Simulation summary

Calculations on the surface reaction CH3C(C)C(CH2)O* + O* ⟶ CH3C(C)C(CH)O* + OH* on the Ru(0001) slab with RPBE//rev-vdW-DF2 (remark: not checked against measurements) yield a reaction energy at infinite separation of the adsorbed species of 0.53 eV. With r2SCAN+rVV10//rev-vdW-DF2, we obtain for SiHOC(CH3)(CHC(CH3)(O))(ads) → SiOC(CH3)(CHC(CH3)(O))(ads) + H(ads) on Cu(111) (remark: not checked against measurements) a reaction energy at infinite separation of the adsorbed species of 0.15 eV. With r2SCAN+rVV10, we obtain for the reaction N-H* + RuO4 → N-RuO3(OH)* on β-Si3N4(0001) with a mixed termination of Si-H at 6.0 nm⁻² and NH at 6.0 nm⁻² (1.50 nm² supercell) (remark: not checked against measurements) an energy change of reaction from isolated reactants to adsorbed products of 0.78 eV. Calculations on the reaction RuCp2 → Ru(C5H5)* + C5H5* (RuCp2 = bis(cyclopentadienyl)ruthenium) on clean NiAl (110) facet (0.92 nm² supercell) with optB88-vdW//r2SCAN+rVV10 (remark: not checked against measurements; other bonds change too) yield a reaction energy from the separated reactants to the adsorbed products, with the surface annealed of -0.53 eV. Calculations on the reaction O-H* + HfCl4 → O-HfCl3* + HCl at a full inhibitor layer of 3-hexyne (bound by hexyne + H* → C6H11*; 2.7 per nm²), less one molecule per cell, on amorphous TiO2 with 4.1 OH per nm² (1.46 nm² cell) with optB88-vdW//r2SCAN+rVV10 (remark: not checked against measurements; one patch of a glass that a learned potential made; the separated products may be too high) yield a reaction energy from the separated reactants to the separated products of -0.76 eV. Calculations on the etch step *Zn + *OH + HCl(g) → *Zn-Cl + H2O(g) (HCl turning OH into H2O, with its Cl going to Zn) on amorphous InGaZnO4 with 6.9 OH per nm² (1.16 nm² cell) with ωB97M-V//r2SCAN+rVV10 (remark: not checked against measurements; one patch of a glass that a learned potential made; the surface is metastable, as it has a lower form) yield a reaction energy from the separated reactants to the separated products, at the best site found of -0.83 eV. Calculations on TiNBr3(ads) → TiNBr2(ads) + Br(ads) on TiN(100) with mixed N/Ti termination with rev-vdW-DF2 (remark: this method puts whole depositions too far uphill) yield a reaction energy at infinite separation of the adsorbed species of 0.21 eV. Calculations on the reaction SiH2Cl* → SiHCl* + H* (decomposition of an adsorbed fragment; the group's H moves to a surface Si atom that is three or more bonds from its site, and its Si atom bonds to a surface Si atom that is two bonds from its site) at the two atoms of one dimer (Si-SiH2Cl and Si-Cl) on otherwise adsorbate-free Si(001) 2×1 surface with one P atom in the subsurface directly under the adsorption site (2.36 nm² surface cell) with HSE06-D3(BJ)//r2SCAN+rVV10 (remark: not checked against measurements; a bare dimer is flat rather than buckled in some state; its electronic state is in doubt) yield a net energy change on reaction, ΔE of -0.36 eV and a reaction energy for forming the product at the most favorable site found of -1.01 eV. Calculations on the surface reaction CH3* + O* ⟶ CH2* + OH* on the Mo(110) slab with rev-vdW-DF2 (remark: not checked against measurements) yield a reaction energy at infinite separation of the adsorbed species of 0.88 eV. Calculations on dissociation of adsorbed CH3CHCH into adsorbed CH2CHCH and an adsorbed H atom on Si-terminated MnP-type RhSi(011) (axes b < a < c) with RPBE//rev-vdW-DF2 (remark: not checked against measurements) yield a reaction energy at infinite separation of the adsorbed species of 0.28 eV. With r2SCAN+rVV10//rev-vdW-DF2, we obtain for the surface reaction Ru(CH2C(CH)CH2)(ads) → Ru(ads) + CH2C(CH)CH2(ads) on RuAl(100) (Al termination) (remark: this method puts whole depositions too far uphill) a reaction energy at infinite separation of the adsorbed species of 0.25 eV. Calculations on the reaction [C2H5O]* + Hf(NMe2)4 → NMe2* + [C2H5O]Hf(NMe2)3 (Hf(NMe2)4 = tetrakis(dimethylamido)hafnium) at a full inhibitor layer of ethanol (bound by EtOH + OH* → C2H5O* + H2O; 5.6 per nm²), less one molecule per cell, on Cu2O(100) with 5.6×10¹⁴ cm⁻² bridging OH (copper native oxide model) (1.43 nm² supercell) with r2SCAN+rVV10 (remark: not checked against measurements; other bonds change too) yield a reaction energy from the separated reactants to the separated products of 0.50 eV. With rev-vdW-DF2, we obtain for the reaction Ru(dmbd)* → Ru* + dmbd* on Ru/Si-terminated CsCl-type RuSi(110) (dmbd: 2,3-dimethylbutadiene) (remark: this method puts whole depositions too far uphill) a reaction energy at infinite separation of the adsorbed species of 1.11 eV. Calculations on the reaction Al(C2H5)2(dmap)* → Al(C2H5)(dmap)* + C2H5* on Al-terminated θ-CuAl2(001) (dmap: 1-dimethylamino-2-propoxide) with RPBE//rev-vdW-DF2 (remark: this method puts whole depositions too far uphill) yield a reaction energy at infinite separation of the adsorbed species of -0.53 eV. With rev-vdW-DF2, we obtain for SiH2I* ⟶ SiH2* + I* at the Si-terminated (011) facet of PtSi (lattice constants b < a < c) (remark: not checked against measurements) a reaction energy at infinite separation of the adsorbed species of -0.34 eV. With HSE06-D3(BJ)//r2SCAN+rVV10, we obtain for the reaction O-H* + Ru(EtCp)(NC4H4) → O-Ru(EtCp)* + pyrrole (Ru(EtCp)(NC4H4) = (ethylcyclopentadienyl)(pyrrolyl)ruthenium) at a full inhibitor layer of bis(dimethylamino)dimethylsilane (bound by SiMe2(NMe2)2 + H* → SiC4H12N* + C2H7N; 0.7 per nm²) on methylated a-SiO2 (SiOCH model) with 2.8 Si-CH3 and 1.4 OH per nm² (1.45 nm² supercell) (remark: not checked against measurements; one patch of a glass that a learned potential made; the slab may have a lower form) an energy change of reaction from isolated reactants to adsorbed products of 0.57 eV and a reaction energy from the separated reactants to the separated products of 1.30 eV. Calculations on the reaction Ti(N(CH3)2)2Cl2* → Ti(N(CH3)2)2Cl* + Cl* on Al-terminated Al3Ti(110) with optB88-vdW//rev-vdW-DF2 (remark: this method puts whole depositions too far uphill) yield a reaction energy at infinite separation of the adsorbed species of 0.15 eV. With optB88-vdW//rev-vdW-DF2, we obtain for the CHCHCHC* → CHCHC* + CH* step on the Si-terminated ZrSi2(021) slab (bulk axes ordered c < a < b) (remark: not checked against measurements) a reaction energy at infinite separation of the adsorbed species of -0.67 eV. Calculations on the reaction Al(N(CH3)2)2(Cp)* → Al(N(CH3)2)2* + (Cp)* on Al-terminated γ-TiAl(110) with rev-vdW-DF2 (remark: this method puts whole depositions too far uphill) yield a reaction energy at infinite separation of the adsorbed species of -0.27 eV. Calculations on the reaction Ti(CH3)Cl3* + SiH3* → Ti(CH3)Cl2* + SiH3Cl* on Si-terminated C54-TiSi2(111) with rev-vdW-DF2 (remark: this method puts whole depositions too far uphill; a pose that displaces a surface atom is lower; a pose with a barely broken bond is lower) yield a reaction energy at infinite separation of the adsorbed species of 0.61 eV. With r2SCAN+rVV10, we obtain for the reaction [C2H3O2]* + Mo(MeCp)(CO)2(NO) → [C2H3O2]Mo(MeCp)(CO)(NO)* + CO (Mo(MeCp)(CO)2(NO) = dicarbonyl(methylcyclopentadienyl)(nitrosyl)molybdenum) at a full inhibitor layer of acetic acid (bound by AcOH → C2H3O2* + ½ H2; 7.4 per nm²), less one molecule per cell, on clean W(110) surface (1.48 nm² supercell) (remark: not checked against measurements) an energy change of reaction from isolated reactants to adsorbed products of 1.34 eV and a reaction energy from the separated reactants to the separated products of 1.46 eV. With rev-vdW-DF2, we obtain for the splitting of surface-bound MoNCl4 into surface-bound MoCl4 and one nitrogen adatom on the (001) face of beta-Mo2N terminated by molybdenum and nitrogen (remark: this method puts whole depositions too far uphill) a reaction energy at infinite separation of the adsorbed species of -0.88 eV. Calculations on the bond scission of adsorbed CH3C(C)CH that gives CH3CC* and CH* on the Si-terminated (110) surface of Mo3Si with r2SCAN+rVV10//rev-vdW-DF2 (remark: not checked against measurements) yield a reaction energy at infinite separation of the adsorbed species of 1.16 eV. Calculations on the reaction Br* + H* → HBr(g) (recombinative desorption) at neighbouring atoms of two dimers in one row (Si-Br and Ge-H) on clean Si(001)-(2×1) apart from the reaction site (2.36 nm² surface cell) with rev-vdW-DF2//r2SCAN+rVV10 (remark: not checked against measurements; a state with two lone dangling bonds may have a lower, spin-polarized form) yield a reaction energy including product desorption of 1.92 eV. Calculations on the reaction N-H* + Hf(NEtMe)4 → N-Hf(NEtMe)3* + HNEtMe (Hf(NEtMe)4 = tetrakis(ethylmethylamido)hafnium) on amorphous Si2N2O functionalized with NH2 at 1.7/nm², OH at 3.4/nm² and NH at 3.4/nm² (1.18 nm² supercell) with optB88-vdW//r2SCAN+rVV10 (remark: not checked against measurements; its edge-sharing tetrahedra may be unusually reactive; one patch of a glass that a learned potential made; the slab has a lower form) yield a reaction energy from the separated reactants to the separated products of -1.14 eV and an E(separated products) − E(separated reactants), with the surface annealed of -1.35 eV. With optB88-vdW//rev-vdW-DF2, we obtain for dissociation of adsorbed SiCl4 into SiCl3* and Cl* on Si-terminated Mo5Si3(110) (remark: not checked against measurements) a reaction energy at infinite separation of the adsorbed species of -1.54 eV. With optB88-vdW//rev-vdW-DF2, we obtain for the reaction TiCl4* + Si* → TiCl3* + SiCl* on Si-terminated TiSi(210) (axes b < c < a) (remark: this method puts whole depositions too far uphill) a reaction energy at infinite separation of the adsorbed species of 0.09 eV. With r2SCAN+rVV10//rev-vdW-DF2, we obtain for *H2O + *Cl → *HCl + *OH on the mixed Co/Si-terminated CoSi2(110) surface (remark: not checked against measurements) a reaction energy at infinite separation of the adsorbed species of 0.41 eV. With optB88-vdW//rev-vdW-DF2, we obtain for the reaction BH2OC(CF3)(CHC(CF3)(O))* → BHOC(CF3)(CHC(CF3)(O))* + H* on Ir(111) (remark: not checked against measurements; a bond is so stretched that an adsorbate may be little more than its pieces) a reaction energy at infinite separation of the adsorbed species of -0.56 eV. With RPBE//rev-vdW-DF2, we obtain for the reaction Rh(CH2CHCHCH2)(Cp)* + O* → Rh(Cp)* + CH2CHCHCH2O* on Rh(211) (remark: this method puts whole depositions too far uphill) a reaction energy at infinite separation of the adsorbed species of -0.87 eV. Calculations on the reaction SiHOC(CH3)(CHC(CH3)(O))* → acac* + SiH* on Ni/Si-terminated NiSi(111) (acac: acetylacetonate) with RPBE//rev-vdW-DF2 (remark: not checked against measurements) yield a reaction energy at infinite separation of the adsorbed species of -0.66 eV. With optB88-vdW//r2SCAN+rVV10, we obtain for the reaction Hf(NMe2)4 → C8H23HfN4* + H* (by C-H scission; Hf(NMe2)4 = tetrakis(dimethylamido)hafnium) at a full inhibitor layer of ethanol (bound by EtOH → C2H5O* + ½ H2; 4.2 per nm²), less one molecule per cell, on bare Pt(111) (1.67 nm² cell) (remark: not checked against measurements) an energy change of reaction from isolated reactants to adsorbed products of -2.17 eV.